Computed values

formula, system, theory, remark, result
"substrate-free ZrO2 film with a thickness of 8 cation layers, cut parallel to the (101) plane of the polar Pca21 crystal", "polar c axis, 1 O replaced by N on the positive surface and 1 by F on the negative surface per 37 Å² cell", HSE06 on r2SCAN+rVV10 geometries, not checked against measurements; the k-mesh can miss a band edge, ionization energy (IE) of the surface toward which the polarization points 6.53 eV; ionization energy (IE) at the face with negative polarization charge 7.44 eV; EA (positive polar face) 2.01 eV; electron affinity of the negative polar surface 2.91 eV; theoretical E_gap (counting any surface states) 4.53 eV
freestanding (100)-oriented monoclinic HfO2 (P21/c) thin film with a thickness of 6 cation layers, "2 F in place of one O, substitution density 1 per 27 Å² on each surface", HSE06 on r2SCAN+rVV10 geometries, not checked against measurements; the k-mesh can miss a band edge, ionisation potential averaged over the two faces 9.97 eV; electron affinity averaged over both surfaces 4.13 eV; theoretical E_gap (counting any surface states) 5.84 eV
a free-standing (101) film of 5 cation layers cut from tetragonal (P42/nmc) Hf0.5Zr0.5O2, "indexed on a 3.6 × 3.6 × 5.2 Å cell, Hf and Zr in alternate planes, with 3 HCl taken up on each face per 45 Å² cell", one-shot HSE06 on r2SCAN+rVV10 orbitals and geometries, this method missed its lab check; it may have no barrier to the lower form; sensitive to the arrangement of H; only metastable; the k-mesh can miss a band edge, ionisation potential from the bulk valence band maximum at the higher-vacuum-level face 9.62 eV; bulk-referenced ionization potential on the side with the lower vacuum level 9.25 eV